Calculated properties

Crystal; Space group; Method; Computed energy band gap [eV]
AgCa₅; P4/mmm, no. 123; HISS+SOC; 0.00